With PBEsol, we obtain for In2GaAl2BAs6 in P1 (P1 order with 60% unlike pairs) (remark: doubtful: the gap is so narrow that the bands may be crossed or inverted) a theoretical energy gap of 0.08 eV.
Calculations on chalcopyrite cadmium silicon diarsenide ((100)-plane biaxial strain: -2.25%) with HSE06 yield a theoretical energy gap of 1.59 eV. In experiments on unstrained CdSiAs2 (chalcopyrite, I-42d), the band gap is 1.55 eV (298 K, direct).